Calculations on the (010) surface of monoclinic GaAuS2 (Cc, No. 9) (16.8 Å thick) with DFT (PBEsol) yield a surface energy of 0.36 J/m². With HSE12, we obtain for the (010) surface of monoclinic IrTi4Zr (C2/m, No. 12) (9.0 Å thick) (remark: doubtful: it includes the strain energy of another functional's geometry) a surface energy of 2.04 J/m². With HISS, we obtain for the (010) surface of monoclinic AlAg2La8 (C2/m, No. 12) (7.7 Å thick) a calculated band gap of 0.00 eV. With hybrid DFT (HSE06), we obtain for the (100) surface of Sc3Se2S (Immm) (5.6 Å film) a calculated band gap of 0.00 eV. Calculations on L21 InCu2Mn with DFT (PBEsol) yield a density of states within about 0.2 eV of the Fermi level of 0.344 states/eV per atom, a mean Fermi velocity of 7.642 10⁵ m/s, a spin polarisation near the Fermi level of -7.22 % and a largest spin moment on one atom of 3.608 μB. Calculations on BaAu2AgGa (I-4m2) with DFT (PBEsol) yield a bulk modulus of 71 GPa. With DFT (r2SCAN), we obtain for lead on the indium site (site 2 of 4) in monoclinic SnInAu (Cm, No. 8) (1-in-12 replacement) a density of states within about 0.4 eV of the Fermi level of 0.352 states/eV per atom. With MACE-MPA-0 (machine-learned potential), we obtain for rhombohedral Cu4Ag2Pt (R3m, No. 160) an energy of formation of 0.02 eV per atom. With r²SCAN+rVV10, we obtain for a 2D form of triclinic In2AlSe3 (P1, No. 1) (2 ML) an ionization potential of 5.96 eV. With DFT (LDA), we obtain for silver on the magnesium site in cubic Mg2GeO4 (Fd-3m, No. 227) (1-in-16 replacement) (remark: doubtful: it includes the strain energy of another functional's geometry) a substitution energy of 7.06 eV. Calculations on a 2D form of monoclinic AgSeO3 (P21/m, No. 11) (1-layer) with HSE03 yield a density of states within about 0.2 eV of the Fermi level of 0.363 states/eV per atom. With optB88-vdW, we obtain for Rb4K2AsBi (P3m1) a calculated band gap of 0.00 eV.